| formula | space group | case | functional | result |
|---|---|---|---|---|
| Hf4InN | #10 | dilute Cd impurity | DFT (r2SCAN) | solution enthalpy ΔH_sol of cadmium -0.01 eV; Cd dissolution enthalpy under solute-saturated conditions 0.17 eV; Cd impurity relaxation volume Ω_rel -1.0 Å3 |
| W3Mo | Fm-3m | dilute Cd solute | DFT (r2SCAN) | solution enthalpy ΔH_sol of cadmium 2.11 eV; Cd dissolution enthalpy under solute-saturated conditions 2.11 eV; Cd impurity relaxation volume Ω_rel 2.6 Å3 |
| Ru2B3 | #194 | dilute Cd impurity | DFT (r2SCAN) | solution enthalpy ΔH_sol of cadmium 4.42 eV; Cd dissolution enthalpy under solute-saturated conditions 4.42 eV; Cd impurity relaxation volume Ω_rel 6.7 Å3; binding energy Eb of the Cd–vacancy pair 1.03 eV |
| cubic Laves phase TiCr2 | - | dilute Cd impurity | DFT (r2SCAN) | solution enthalpy ΔH_sol of cadmium 2.19 eV; Cd dissolution enthalpy under solute-saturated conditions 2.45 eV; Cd impurity relaxation volume Ω_rel 2.0 Å3 |
| Hf3TiN | #12 | dilute Cd impurity | DFT (r2SCAN) | solution enthalpy ΔH_sol of cadmium 1.03 eV; Cd dissolution enthalpy under solute-saturated conditions 1.26 eV; Cd impurity relaxation volume Ω_rel -1.4 Å3 |
| TiTa2C3 | #71 | dilute Cd impurity | DFT (r2SCAN) | solution enthalpy ΔH_sol of cadmium 4.18 eV; Cd dissolution enthalpy under solute-saturated conditions 4.18 eV; Cd impurity relaxation volume Ω_rel 6.4 Å3 |
| FeCo3B4 | #6 | dilute Cd impurity | DFT (r2SCAN) | solution enthalpy ΔH_sol of cadmium 3.38 eV; Cd dissolution enthalpy under solute-saturated conditions 3.38 eV; Cd impurity relaxation volume Ω_rel 8.0 Å3 |